SnCdNa2S4 (space group I-4, no. 82) by r2SCAN meta-GGA => formation energy per atom -0.95 eV/atom
ThPt2O4 (space group I41/a, no. 88) by r2SCAN+rVV10 => formation energy per atom -2.00 eV/atom
La2PdPtGe4Si2 (space group P4mm) by DFT (PBEsol) => formation energy per atom -0.80 eV/atom
ZnFeSn6O8 (space group F-43m) by r2SCAN+rVV10 => formation energy per atom -1.48 eV/atom
BiOF (space group Pnma, no. 62) by r2SCAN+D4 => formation energy per atom -1.98 eV/atom
TlFe(CO3)2 (space group R-3c) by r2SCAN meta-GGA => formation energy per atom -1.43 eV/atom
MnFe(CN)6 (space group Fm-3m) by r2SCAN meta-GGA => formation energy per atom 0.21 eV/atom
NaB2F7 (space group Cm, no. 8) by r2SCAN meta-GGA => formation energy per atom -3.09 eV/atom
MgBeB4H16 (space group P-4, no. 81) by r2SCAN+rVV10 => formation energy per atom -0.15 eV/atom
Sc3Cu4Sn4 (space group P-43m) by DFT (PBE) => formation energy per atom -0.32 eV/atom
MgEuCs4Te4 (space group I222, no. 23) by DFT (PBE) => formation energy per atom -1.17 eV/atom
Pr2CaS4 (space group I-42d, no. 122) by HSE06 hybrid DFT => formation energy per atom -2.30 eV/atom
CuFe2C3N3 (space group Cmc21, no. 36) by r2SCAN meta-GGA => formation energy per atom 0.42 eV/atom
HfBaN2 (space group P4/nmm, no. 129) by r2SCANh => formation energy per atom -1.58 eV/atom
Rh2LiB2 (space group Fddd, no. 70) by r2SCAN meta-GGA => formation energy per atom -0.36 eV/atom
SnPt2Li6 (space group P6/mmm, no. 191) by r2SCAN meta-GGA => formation energy per atom -0.54 eV/atom
P4OS3 (space group R3m) by r2SCAN+D4 => formation energy per atom -0.43 eV/atom
LiF (space group Fm-3m) by DFT (PBE) => formation energy per atom -2.94 eV/atom; vs expt.: formation enthalpy -612.1 kJ/mol (cubic, 298 K)
CsOsP2O8 (space group P-3, no. 147) by r2SCAN meta-GGA => formation energy per atom -2.02 eV/atom
TiAcO3 (space group R-3c, no. 167) by r2SCAN meta-GGA => formation energy per atom -3.51 eV/atom
NaBF4 (space group Pmn21, no. 31) by DFT-LDA => formation energy per atom -3.15 eV/atom; vs expt.: NaBF4 (Cmcm): formation enthalpy -1844.7 kJ/mol, or -3.1865 eV/atom (298 K)
BaLi2GeS4 (space group I-42m, no. 121) by r2SCAN+rVV10 => formation energy per atom -1.47 eV/atom
AlCd2NaS4 (space group I-4, no. 82) by HSEsol => formation energy per atom -1.02 eV/atom
CdCs3Br5 (space group I4/mcm, no. 140) by DFT (PBE) => formation energy per atom -1.53 eV/atom
SnOsW (space group F-43m, no. 216) by r2SCAN meta-GGA => formation energy per atom 0.17 eV/atom
La2NTeF (space group Cmme, no. 67) by r2SCANh => formation energy per atom -2.70 eV/atom
BeZnSiO4 (space group I212121, no. 24) by r2SCAN meta-GGA => formation energy per atom -2.57 eV/atom
AgLiRb2Te2 (space group P-4m2, no. 115) by DFT (PBE) => formation energy per atom -0.85 eV/atom
Fe4TaSc (space group F-43m, no. 216) by DFT (PBE) => formation energy per atom -0.23 eV/atom
La4LiB3N6 (space group Im-3m, no. 229) by DFT (PBE) => formation energy per atom -1.02 eV/atom
Co3NiSi2 (space group P21/m) by r2SCAN meta-GGA => formation energy per atom -0.36 eV/atom
LaRu2As2 (space group I4/mmm) by DFT (PBE) => formation energy per atom -0.76 eV/atom